Simulation summary

At the r2SCAN+rVV10 level, the reaction Sn-O + H2O → Sn-OH + H-O of one molecule with one Sn-O bond in SnO₂ in the amorphous state (at one 2.05 Å bond picked as typical, with the attacked Sn bonded to 6 O, and the leaving O to 3 Sn at angles of 102° and 130° to the bond, before the molecule comes) (remark: a learned potential made the glass) shows a partial charge of the attacked tin from Bader analysis of 2.55 e and a Bader charge on the leaving O atom of -1.29 e.